Calculated properties

W2NiAl3 intermetallic (space group R-3m, rhombohedral), -4.5% uniaxial strain along [0001] by LDA => density of states within about 0.2 eV of the Fermi level 0.388 states/eV per atom
Pd3In2 intermetallic (space group I4/mmm, tetragonal), on the lattice of Pd3Al2 by HSE06 => density of states within about 0.2 eV of the Fermi level 0.247 states/eV per atom
LaAu2ZnAl2 intermetallic (space group P-3m1, trigonal) by SevenNet-0 (machine-learned potential) => formation energy -0.61 eV per atom
Ir2TiGa intermetallic (space group Fm-3m, cubic) by PET-OMat-S (machine-learned potential) => volume 14.7 Å³ per atom
NbPd2Pt intermetallic (space group P4/mmm, tetragonal) by HSE06 => lowest optical phonon at the zone centre (negative if imaginary) 112.7 cm⁻¹
Pb3Se2Te (space group P2_1/m, monoclinic) by optB86b-vdW => calculated band gap 0.52 eV
ScPdSn intermetallic (space group F-43m, cubic) by r2SCAN+rVV10 => formation energy -0.89 eV per atom
Hf2PdAl3 intermetallic (space group R-3m, rhombohedral) by r2SCAN => density of states within about 0.2 eV of the Fermi level 0.745 states/eV per atom, Drude plasma energy (mean over directions) 3.810 eV, Drude plasma energy (in the basal plane) 3.594 eV, Drude plasma energy (along c) 4.207 eV, resistivity times mean free path, ρλ (mean over directions) 14.75 10⁻¹⁶ Ω m², resistivity times mean free path, ρλ (in the basal plane) 16.95 10⁻¹⁶ Ω m²